According to r²SCAN, bcc Ta (-0.5% equibiaxial strain in (001)) has an in-plane ρλ product of 4.273 10⁻¹⁶ Ω m², a ρ × λ parallel to the c axis of 4.405 10⁻¹⁶ Ω m², a strain energy of 0.557 meV per atom and an average in-plane stress (tensile positive) of -1.024 GPa.

According to GGA-PBE, fluorite-type NiSi2 (-0.75% [001] uniaxial strain) has an in-plane ρλ product of 12.47 10⁻¹⁶ Ω m², a ρ × λ parallel to the c axis of 12.93 10⁻¹⁶ Ω m², a strain energy of 0.107 meV per atom and a longitudinal stress in uniaxial tension (+) or compression (−) of -0.351 GPa.

At the r²SCAN level, P2Zr [P6/mmm, #191] shows an in-plane ρλ product of 6.067 10⁻¹⁶ Ω m² and a ρ × λ parallel to the c axis of 10.84 10⁻¹⁶ Ω m².

According to LDA, CHfW [P3m1, #156] has an in-plane ρλ product of 50.64 10⁻¹⁶ Ω m² and a ρ × λ parallel to the c axis of 44.41 10⁻¹⁶ Ω m².

At the rVV10 level, fcc Cu (-0.8% equibiaxial strain in (001)) shows an in-plane ρλ product of 6.824 10⁻¹⁶ Ω m², a ρ × λ parallel to the c axis of 6.776 10⁻¹⁶ Ω m², a strain energy of 0.758 meV per atom and an average in-plane stress (tensile positive) of -1.009 GPa.

At the GGA-PBEsol level, Pt [Fm-3m, #225] (+1.2% equibiaxial strain in (001)) shows an in-plane ρλ product of 3.538 10⁻¹⁶ Ω m², a ρ × λ parallel to the c axis of 3.432 10⁻¹⁶ Ω m², a strain energy of 3.439 meV per atom and an average in-plane stress (tensile positive) of 2.882 GPa.

According to GGA-PBEsol, Mo3Ta2 [R-3m, #166] has an in-plane ρλ product of 8.243 10⁻¹⁶ Ω m², a ρ × λ parallel to the c axis of 10.56 10⁻¹⁶ Ω m², an isotropic Poisson ratio (VRH) of 0.319, a longitudinal wave velocity of the polycrystalline aggregate of 5.417 km/s, a transverse acoustic velocity vT in polycrystalline form of 2.793 km/s and a Debye temperature from elastic wave velocities of 368.3 K.

At the r²SCAN level, rock-salt TiN [Fm-3m] (+1.2% uniaxial strain along [001]) shows an in-plane ρλ product of 5.974 10⁻¹⁶ Ω m², a ρ × λ parallel to the c axis of 6.056 10⁻¹⁶ Ω m², a strain energy of 2.444 meV per atom and a longitudinal stress in uniaxial tension (+) or compression (−) of 6.629 GPa.

At the WC level, bct In shows an in-plane ρλ product of 6.712 10⁻¹⁶ Ω m² and a ρ × λ parallel to the c axis of 7.243 10⁻¹⁶ Ω m².

At the GGA-PBEsol level, MoP [P-6m2] (at 6 GPa) shows an in-plane ρλ product of 12.27 10⁻¹⁶ Ω m² and a ρ × λ parallel to the c axis of 8.855 10⁻¹⁶ Ω m².

According to GGA-PBE, cubic NZr (-1% equibiaxial strain in (001)) has an in-plane ρλ product of 6.588 10⁻¹⁶ Ω m², a ρ × λ parallel to the c axis of 6.734 10⁻¹⁶ Ω m², a strain energy of 4.836 meV per atom and an average in-plane stress (tensile positive) of -6.355 GPa.

At the GGA-PBEsol level, Li [Im-3m, #229] (-0.75% equibiaxial strain in (111)) shows an in-plane ρλ product of 9.333 10⁻¹⁶ Ω m², a ρ × λ parallel to the c axis of 9.392 10⁻¹⁶ Ω m², a strain energy of 0.168 meV per atom and an average in-plane stress (tensile positive) of -0.213 GPa.

According to LDA, fluorite-type H2Lu [Fm-3m, #225] (+2.25% equibiaxial strain in (001)) has an in-plane ρλ product of 13.46 10⁻¹⁶ Ω m², a ρ × λ parallel to the c axis of 14.29 10⁻¹⁶ Ω m², a strain energy of 4.794 meV per atom and an average in-plane stress (tensile positive) of 3.602 GPa.